Calculated properties

CsRbPt3S4 in Fmm2 by RPBE (remark: doubtful: it relaxed to a cell whose proportions differ from the given one's by over 8%) → formation energy per atom -0.71 eV/atom
Th2CeO6 in Immm by SevenNet-l3i5 (machine-learned potential) → formation energy per atom -3.75 eV/atom
Sc2Pt3Si2 in Pbam by DFT-r2SCAN → formation energy per atom -1.29 eV/atom
HfGe2TiO8 in I-4 by r2SCAN+D3(BJ)-ATM → formation energy per atom -2.66 eV/atom
Sc2GaN3 in P-3m1 by RPBE (remark: doubtful: it includes the strain energy of another functional's geometry) → formation energy per atom -1.07 eV/atom
Ge9Sn2Si in Cm by DFT (LDA) → formation energy per atom 0.03 eV/atom
Sn4SeS7 in P3m1 by PBE+D3(BJ) → formation energy per atom -0.52 eV/atom
LuSc3Ga2Al2O12 in R3 by SevenNet-0 (machine-learned potential) → formation energy per atom -2.99 eV/atom
TaSnSe4 in P2/m by PBE+D3(BJ) → formation energy per atom -0.55 eV/atom
ordered W0.5Mo0.5O3 in Pm, freestanding sheet, thickness 1 layer by rev-vdW-DF2 → formation energy per atom -2.12 eV/atom
LaYTa2O8 in C2 by r2SCAN+rVV10 (remark: doubtful: it includes the strain energy of another functional's geometry) → formation energy per atom -3.61 eV/atom
CdHgZn2S4 in P3m1 by PET-OMAD-S (machine-learned potential) → formation energy per atom -0.59 eV/atom
Ca4Sb2Se in P-6m2 by DFT-PBEsol → formation energy per atom -1.16 eV/atom
Ge2BiSb3Te8 in Pm, sheet, 1 layer by vdW-DF-cx (remark: doubtful: it includes the strain energy of another functional's geometry) → formation energy per atom -0.08 eV/atom
InScGaAlO6 in Cm by LAK (remark: doubtful: it includes the strain energy of another functional's geometry) → formation energy per atom -2.86 eV/atom
Si4GeC3 in Cm by DFT-PBEsol → formation energy per atom 0.18 eV/atom